* electron-induced dipolar dissociation of gaseous TiCl(OH)2 into TiCl(OH)⁺ and OH⁻: PBE0-D3(BJ)//ωB97X-D3(BJ) (remark: not checked against measurements) thermodynamic threshold (T = 0 K) 10.75 eV
* β-Si3N4(0001) with 6.0 NH2 and 6.0 NH per nm², reaction N-H* + SiH3(NSi2H6) → N-SiH2(NSi2H6)* + H2 (first ligand exchange), 1.50 nm² cell: RPBE//r2SCAN+rVV10 (remark: r2SCAN+rVV10 missed its lab check on barriers; includes a rearrangement after desorption) ΔE‡_overall, largest rise from any state to a subsequent one, desorption step included 1.80 eV
* the aqueous oxidation of the Si-Si bond of SiH(SiH3)2-SiH3 (a cluster model of silicon) by H2SO5, 3 further explicit waters, etchant at 1 mol/L, its parts already together, one-step oxidation: ωB97M-V/C-PCM//B3LYP-D4 (remark: this method missed its lab check; probably too high, as this functional overestimates saddles with a long O-O bond) activation free energy at 25 °C (largest rise from the reactants or any earlier minimum) 143.9 kJ mol⁻¹, decadic logarithm of the Eyring–Polanyi rate per bond in s⁻¹ at 25 °C with the pre-formed etchant complex at 1 mol dm⁻³ -12.4
* pre-reaction complex of the gas-phase ligand exchange TaI5 + AlCl3 → TaClI4 + AlCl2I, singlet state: PBE0-D3(BJ)//ωB97X-D3(BJ) (remark: not checked against measurements) H(298 K) − ΣH(free reactants, 298 K) -65.1 kJ mol⁻¹
* bixbyite diindium trioxide (Ia-3), N interstitial (N_i), charge 0, C1 symmetry, atom: the defect's N, with 1 O and 3 In as neighbours: r2SCAN single-atom spring constant k_max along the stiffest direction with all other atoms clamped 37.1 eV/Å², self-force constant along the middle principal axis with the rest of the lattice frozen 17.8 eV/Å², self-force constant along the softest principal axis with the rest of the lattice frozen 5.85 eV/Å²
* the gas-phase ion-pair formation e⁻ + cod → C8H11⁺ (SMILES [CH]1/C=C\CC/C=C\C1) + H⁻ + e⁻, parent molecule: 1,5-cyclooctadiene: ωB97M-V//ωB97X-D3(BJ) (remark: not checked against measurements) thermodynamic threshold (T = 0 K) 9.59 eV
* methylated amorphous SiO2 (a model of SiOCH), with 2.8 Si-CH3 and 1.4 OH per nm², carrying the product of O-H* + Ru(cymene)(chd) → O-Ru(cymene)(chd·H)*, reaction Ru(cymene)(chd·H)* + H2 → RuH(cymene)* + chd·H2, A = 1.45 nm² per cell: r2SCAN+rVV10 (remark: not checked against measurements; one patch of a glass that a learned potential made; the slab may have a lower form) reaction energy with the products still adsorbed, referenced to the separated reactants 0.02 eV, ΔE_rxn (separated reactants → separated products) 0.48 eV, reaction energy for desorption of the gaseous product 0.46 eV
* gaseous TaCl4(OtBu)⁻, doublet, anion of: (tert-butoxo)tetrachlorotantalum: ωB97X-D3(BJ) minimum Ta–Cl distance between central atom and ligand 2.367 angstrom, center-to-ligand d_max(Ta–Cl) 2.441 angstrom, Ta-O internuclear distance 1.852 angstrom, smallest chlorine–tantalum–chlorine angle 88 degrees, ∠(Cl–Ta–Cl)_max 174 degrees, min ∠Cl-Ta-O 92 degrees
* (-1 -4 5 14)/(3 -2 -1 0) asymmetric grain boundary (70°) in hcp Zn: PBEsol + Landauer transport (remark: the same calculation in r2SCAN missed its lab check; a lower structure may exist; may depend on the cell's size) resistance–area product (RA) 0.686 fΩ m², mean reflection coefficient for electrons arriving from the (-1 -4 5 14) grain 39.6 %, mean reflection coefficient for electrons arriving from the (3 -2 -1 0) grain 32.4 %, Landauer–Büttiker conductance per unit area 0.5250 ×10¹⁵ S/m²
* F-covered amorphous HfO2 (6.7 F atoms/nm²), reaction Hf(CH3)3* + F* + CH4(g) → Hf(CH3)4* + HF(g) at a top Hf atom (originally bonded to 5 F and 1 O), surface area of 1.19 nm² per cell: r2SCAN+rVV10 (remark: not checked against measurements; a state may be metastable; one patch of a glass that a learned potential made; the surface is metastable, as it has a lower form) reaction energy of the ligand uptake step 3.36 eV
* unsupported 8-cation-layer Hf0.5Zr0.5O2 (011) slab cleaved from the monoclinic P21/c phase, cations ordered in alternating Hf and Zr planes, 2 H2O per surface, in-plane cell area 38 Å²: r2SCAN+rVV10 (remark: not checked against measurements) tensile surface stress along the 5.11 Å in-plane lattice vector (compression negative) -1.38 N/m, τ_⊥ (surface stress normal to the 5.11 Å cell edge, tension positive) 0.00 N/m, shear surface stress abs(f_12) (axis 1 along the 5.11 Å lattice vector) 0.73 N/m
* amorphous phase of In-Ga-Zn-O with 3:1:1 cation stoichiometry, O atom (bonded to 3 In; to 4 In without the defect; 3.29 Å from the defect) at an O vacancy holding two H (charge 0; as two H on metals; the missing O was bonded to 3 In and 1 Ga; nearest metals Ga at 1.8 Å, In at 2.3 Å, In at 2.7 Å, In at 2.7 Å and In at 3.4 Å): r2SCAN (remark: such values missed their lab check; a learned potential made the glass; the sign means little, as η is near 1) oxygen-17 quadrupolar coupling C_Q 4.79 MHz, quadrupole asymmetry parameter η 0.94